Computed values

formula & case & functional & remark & interaction energy at a separation of 3 Å [eV] & interaction energy at a separation of 3.25 Å [eV] & interaction energy at a separation of 3.5 Å [eV] \\
\hline
Ar + As system (two neutral atoms in free space) & zero of energy at infinitely separated atoms, lowest electronic state obtained & scalar-relativistic Hartree-Fock & not checked against measurements & 0.380 & 0.188 & 0.092 \\